non-crystalline InGaZnO4, Ga atom (bonded to 5 O at 1.88 to 2.00 Å), non-defective cell, melt-quench realization 3 by LAK on r²SCAN geometries (remark: such values missed their lab check; a learned potential made the glass) → quadrupole coupling C_Q of ⁷¹Ga -7.2 MHz
a-HfO2 with an OH site density of 6.7 sites/nm², reaction O-H* + Ru(tmm)(CO)3 → O-Ru(CO)3(tmm·H)* (Ru(tmm)(CO)3 = tricarbonyl(trimethylenemethane)ruthenium) at a full inhibitor layer of 3-hexyne (bound by hexyne + H* → C6H11*; 2.5 per nm²), less one molecule per cell,, supercell area of 1.19 nm² by optB88-vdW//r²SCAN+rVV10 (remark: not checked against measurements; from a constrained structure, not a true saddle; one patch of a glass that a learned potential made; the true top may be higher) → transition-state energy (relative to the separated reactants) 0.34 eV, activation barrier (from the adsorbed state) 1.35 eV, shift of the transition-state energy by the inhibitor (inhibited less uninhibited surface, each at its best site) 0.09 eV
α-cristobalite SiO2(101) with 4.9 single silanols per nm², band of the symmetric N-C stretch of CH3 bonded to N (mixed with the rock of CH3 bonded to N; 2 modes per cell) at the reacting site before the step O-Hf(C5H5)(NMe2)2* → O-HfH(C5H5)(NMe2)* + MeN=CH2 (earlier: HfCp(NMe2)3 binds at O-H and loses NMe2 as HNMe2), 1.6 nm² cell by PBEsol (remark: not checked against measurements) → infrared intensity (per cell, field normal to the surface) 31 km/mol
CCHCHC(C)CHC adsorbed on Ru(0001) by rev-vdW-DF2 → shortest bond from adsorbate C to surface Ru 2.00 Å, longest C-C bond length within the adsorbate 1.50 Å